Computed values

Crystal & System & Theory & Remark & Result \\
\hline
a 6-layer stack of WSe2 in AbA BcB CaC BcB CaC BcB stacking & sites lettered from the bottom, anions in capitals & rev-vdW-DF2 & not checked against measurements; sensitive to the choice of valence shells & spacing between the facing atomic planes of layers 1 and 2 (from the bottom) 3.184 Å; spacing between the facing atomic planes of layers 2 and 3 (from the bottom) 3.183 Å; spacing between the facing atomic planes of layers 3 and 4 (from the bottom) 3.184 Å; spacing between the facing atomic planes of layers 4 and 5 (from the bottom) 3.183 Å; spacing between the facing atomic planes of layers 5 and 6 (from the bottom) 3.182 Å \\
4H-SiC & Mg_Si-B_Si complex, 4H polytype, charge -1, spin 1, on the quasi-cubic site of Si and the quasi-cubic site of Si, about C1 symmetry, nucleus: C with 3 Si at 1.83 Å and 1 Mg at 2.09 Å, 3.6 Å from the atom with the most spin & DD-PBE0 on HSE06 geometries & the ground state is unsure & isotropic ¹³C hyperfine coupling a 5.59 MHz; axial ¹³C hyperfine coupling b (A∥ = a + 2b) 5.61 MHz; net spin on the atom (in its Voronoi cell) 0.116 electrons \\
one carbon atom introduced into the amorphous Ta36Si14N50 structure & in one cell, at the most stable site, with nearby atoms Si 1.84, Ta 2.16, Ta 2.19, Ta 2.19, Ta 2.25 Å away, without zero-point energy & r2SCAN meta-GGA & not checked against measurements; a most stable site has a host atom moved to another place, and a lower one may have been missed; a learned potential made the glass & solution energy at the most stable site (per atom, from diamond) -0.43 eV \\
amorphous Si3N4 with 4.3 NH2 and 4.3 NH per nm² & etch step (*N)SiF3 + HF(g) → *NH + SiF4(g) (HF breaking the last Si-N back bond; once the site has reacted with 2 HF), at the Si that starts bonded to F at 1.57, F at 1.58, F at 1.59 and N at 1.68 Å, whose 1.68 Å bond breaks, 1.16 nm² cell & HSE06-D3(BJ)//r2SCAN+rVV10 & its edge-sharing tetrahedra may be unusually reactive; one patch of a glass that a learned potential made; one site of one small amorphous model; the reference surface relaxed to a lower form; the surface is metastable, as it has a lower form & calculated gap of the thin slab with its surface states (after the step, with any gaseous product gone) 4.64 eV; highest occupied level of the slab (after the step, with any gaseous product gone, relative to vacuum) -5.45 eV; lowest unoccupied level of the slab (after the step, with any gaseous product gone, relative to vacuum) -0.80 eV \\
the gas-phase reaction Ru(C2H5)Cp(CO)2 + Si(NH2)(OSiH3)3 → Ru(NH2)Cp(CO)2 + Si(OSiH3)3(CH2CH3) & second reactant: a molecular model of an amino group on oxide; surface modeled: silicon oxynitride & transition-state theory with Eckart tunneling on r2SCAN-D4//ωB97X-D3(BJ) & not checked against measurements; part of the path wasn't followed, so the barrier may be higher & log10 of the rate constant in cm³ molecule⁻¹ s⁻¹ (100 °C, high-pressure limit) -54.2; log10 of the rate constant in cm³ molecule⁻¹ s⁻¹ (200 °C, high-pressure limit) -46.6; log10 of the rate constant in cm³ molecule⁻¹ s⁻¹ (300 °C, high-pressure limit) -41.6; log10 of the rate constant in cm³ molecule⁻¹ s⁻¹ (400 °C, high-pressure limit) -38.1 \\
Si vacancy with 4 N in place of 4 C beside it near the interface of SiO2 on the polar faces of 4H-SiC & 3.2 Å into the 4H-SiC from interface 1, the Si face, (0001), of 4H-SiC against SiO2 & HSE06 hybrid DFT & one site in one model; shallow levels aren't counted & stable charge across the gap of 4H-SiC 0.00 e \\
gaseous Al(hfac) & name: (hexafluoroacetylacetonato)aluminium & G0W0@ωB97X-D3(BJ)//ωB97X-D3(BJ) & not checked against measurements & binding energy of occupied level 20 (counted from the highest, with levels of like energy grouped) 24.4 eV; binding energy of occupied level 21 (counted from the highest, with levels of like energy grouped) 25.2 eV; binding energy of occupied level 22 (counted from the highest, with levels of like energy grouped) 26.4 eV; binding energy of occupied level 23 (counted from the highest, with levels of like energy grouped) 33.5 eV; binding energy of occupied level 24 (counted from the highest, with levels of like energy grouped) 38.8 eV \\
monoclinic HfO2 & W_Hf-S_O complex, charge -1, spin 3/2, on the O site with 3 Hf at a mean 2.08 Å, about C1 symmetry & PBEsol on HSE06 geometries & - & net spin on all the Hf atoms 0.24 electrons; net spin on all the O atoms 0.68 electrons; net spin on all the S atoms 0.10 electrons; net spin on all the W atoms 1.99 electrons \\
unmodified NiAl (110) surface & ordered monolayer of the carboxylic acid C12H24O3 (R-COOH → RCOO* + ½ H2, R = 11-hydroxyundecyl), 3.46 molecules per nm², 2 per cell & rev-vdW-DF2 & this kind of calculation missed its lab check & monolayer thickness (from the uncoated surface's top atom to the molecules', not counting H) 12.1 Å \\
N2 as a molecular interstitial in an amorphous oxide with cation composition In:Zn = 1:5 & mean over sites beside voids & DD-PBE0 + transition-state theory with r2SCAN prefactors & a learned potential made the glass; not checked against measurements; a lower hop is often missed; one hop doesn't show how mobile it is & log10 of the lowest-barrier hop's rate per second (charge 0, N2 moves to another place, at 100 °C) -7.9; log10 of the lowest-barrier hop's rate per second (charge 0, N2 moves to another place, at 250 °C) -1.8; log10 of the lowest-barrier hop's rate per second (charge 0, N2 moves to another place, at 400 °C) 1.5 \\
N dangling bond (backed by two Si) near the interface of Si3N4 on the polar faces of GaN & 4.6 Å into the amorphous Si3N4 from interface 2, the N face, (000-1), of GaN against Si3N4 & TASK & one site in one model; one charge is only metastable; the glass itself may hold the carrier; the defect moves or rebonds away from this site; the same calculation in HSE06 missed its lab check & transition level above valence band of GaN (+1/0) 0.08 eV \\
the gas-phase protolysis GeHI3 + HI → GeI4 + H2 & - & transition-state theory with Eckart tunneling on PBE0-D3(BJ)//ωB97X-D3(BJ) & the same calculation in ωB97M-V missed its lab check on rates & log10 of the rate constant in cm³ molecule⁻¹ s⁻¹ (100 °C, high-pressure limit) -34.8; log10 of the rate constant in cm³ molecule⁻¹ s⁻¹ (200 °C, high-pressure limit) -30.3; log10 of the rate constant in cm³ molecule⁻¹ s⁻¹ (300 °C, high-pressure limit) -27.3; log10 of the rate constant in cm³ molecule⁻¹ s⁻¹ (400 °C, high-pressure limit) -25.2 \\